Computed values

MgSe (P42/mnm), Bi substituting for Se, 1 in 16; MS2 (remark: doubtful: it includes the strain energy of another functional's geometry); substitution energy 3.98 eV
half-Heusler TmPtSb, substitutional zirconium impurity at the thulium site, 1 in every 8 substituted; DFT (PBEsol); substitution energy -0.45 eV
hexagonal Cu3Sn (P63/mmc, No. 194), substitutional germanium impurity at the tin site, 1 in every 6 substituted; r2SCAN+rVV10 (remark: doubtful: it includes the strain energy of another functional's geometry); substitution energy 0.15 eV
triclinic Cd6S4SeTe (P1, No. 1), substitutional indium impurity at the cadmium site (next to 2 S, 1 Se and 1 Te), 1 in every 12 substituted; r2SCAN+rVV10; substitution energy 0.91 eV
RbSnSe2S (P-1), Cl substituting for Se (5-fold site), 1 in 12; PBEsol+D3(BJ) (remark: doubtful: it includes the strain energy of another functional's geometry); substitution energy -0.49 eV
triclinic Ta2Mo3S5Se5 (P1, No. 1), substitutional bismuth impurity at the molybdenum site (next to 4 S and 2 Se), 1 in every 6 substituted; r2SCAN+rVV10; substitution energy 4.66 eV
cubic WIrO6 (Fm-3m, No. 225), substitutional niobium impurity at the tungsten site, 1 in every 4 substituted; HSE06 hybrid DFT; substitution energy -1.02 eV
tetragonal PbTe3 (P4/nmm, No. 129), substitutional selenium impurity at the tellurium site (next to 6 Te), 1 in every 24 substituted; mBEEF (remark: doubtful: it includes the strain energy of another functional's geometry); substitution energy 0.27 eV
monoclinic BaGa4O7 (C2/c, No. 15), substitutional fluorine impurity at the oxygen site (site 3 of 4), 1 in every 14 substituted; DFT (PBEsol); substitution energy 0.80 eV
rhombohedral ordered CaMg1.5Zn0.5 (R-3m, No. 166), substitutional tin impurity at the zinc site, 1 in every 4 substituted; r2SCAN meta-GGA; substitution energy -1.10 eV
monoclinic Ti6O (C2/m, No. 12), substitutional boron impurity at the oxygen site, 1 in every 4 substituted; OFR2 (remark: doubtful: it includes the strain energy of another functional's geometry); substitution energy 5.67 eV
NiAs-type AlAs (P63/mmc), Cr substituting for Al, 1 in 18; DFT-LDA (remark: doubtful: it includes the strain energy of another functional's geometry); substitution energy 0.89 eV
monoclinic Sc2MnNi2 (C2/m, No. 12), substitutional iron impurity at the nickel site, 1 in every 12 substituted; r2SCAN meta-GGA (remark: doubtful); substitution energy 1.06 eV
trigonal Ti2SiMoC4 (P3m1, No. 156), substitutional gallium impurity at the silicon site (site 1 of 2), 1 in every 6 substituted; r2SCAN meta-GGA; substitution energy 0.52 eV
orthorhombic SrPdIn (Pnma, No. 62), substitutional platinum impurity at the palladium site, 1 in every 8 substituted; r2SCAN meta-GGA; substitution energy -0.48 eV
Rh2O3(II)-type Fe2O3 (Pbcn, No. 60), substitutional nickel impurity at the iron site, 1 in every 16 substituted; DFT (PBEsol) (remark: doubtful); substitution energy 0.74 eV
Sr2LaRh4Sb3 (C222), Ru substituting for Rh (site 1 of 3), 1 in 12; MS1 (remark: doubtful: it includes the strain energy of another functional's geometry); substitution energy 0.71 eV
hexagonal BaFe2Al9 (P6/mmm, No. 191), substitutional manganese impurity at the iron site, 1 in every 4 substituted; DFT (PBEsol); substitution energy 0.72 eV
tetragonal LiLa2AuO2Se2 (P-4m2, No. 115), substitutional magnesium impurity at the lithium site, 1 in every 4 substituted; DFT (PBEsol); substitution energy 1.36 eV
SrCo2Al9 (P6/mmm), Fe substituting for Co, 1 in 4; HSE06 hybrid DFT; substitution energy 1.43 eV
tetragonal Hf2Si (I4/mcm, No. 140), substitutional gold impurity at the silicon site, 1 in every 8 substituted; r2SCAN+D3(BJ)-ATM; substitution energy 1.93 eV
monoclinic ordered In0.375Ga0.25Al0.375As (Cm, No. 8), substitutional tin impurity at the aluminum site (site 1 of 3), 1 in every 9 substituted; PET-OMat-S+D3(BJ) (machine-learned potential); substitution energy 0.96 eV
orthorhombic ScAsS3 (Pnma, No. 62), substitutional tin impurity at the arsenic site, 1 in every 8 substituted; PET-OMat-S (machine-learned potential) (remark: doubtful: it includes the strain energy of another functional's geometry); substitution energy -0.34 eV
full-Heusler HfNi2Sn (Fm-3m, No. 225), substitutional titanium impurity at the hafnium site, 1 in every 8 substituted; PET-MAD-S 1.6 (machine-learned potential); substitution energy 0.24 eV
rhombohedral Te4O9 (R-3, No. 148), substitutional gold impurity at the tellurium site (6-fold site), 1 in every 8 substituted; r2SCAN+D3(BJ) (remark: doubtful); substitution energy 6.38 eV
rhombohedral CaB2GeO6 (R-3, No. 148), substitutional chromium impurity at the germanium site, 1 in every 4 substituted; DFT (PBEsol); substitution energy 0.15 eV
tetragonal Au5Ag (P4/mmm, No. 123), substitutional copper impurity at the silver site, 1 in every 4 substituted; MACE-MPA-0 (machine-learned potential); substitution energy 0.22 eV
tetragonal Ti3Mn2 (P4/mmm, No. 123), substitutional cadmium impurity at the manganese site (site 1 of 2), 1 in every 16 substituted; BEEF-vdW (remark: doubtful: it includes the strain energy of another functional's geometry); substitution energy 1.34 eV
monoclinic Hf2ZrTaS8 (P2/m, No. 10), substitutional lanthanum impurity at the hafnium site (site 1 of 2), 1 in every 4 substituted; r2SCAN+D3(BJ)+SOC; substitution energy 1.34 eV
orthorhombic CaMg5Ga2 (Immm, No. 71), substitutional silicon impurity at the gallium site, 1 in every 6 substituted; AM05 (remark: doubtful: it includes the strain energy of another functional's geometry); substitution energy 0.07 eV
triclinic ordered InAs0.75Sb0.25 (P1, No. 1), substitutional selenium impurity at the antimony site, 1 in every 4 substituted; DFT-LDA (remark: doubtful: it includes the strain energy of another functional's geometry); substitution energy -0.41 eV
monoclinic HfTa4VC4 (P2/m, No. 10), substitutional sulfur impurity at the carbon site (next to 2 Hf, 3 Ta and 1 V), 1 in every 16 substituted; HSE06 hybrid DFT; substitution energy 1.37 eV